PBEsol gives SrBa2Br6 [P-62m] a static dielectric constant of 10.8.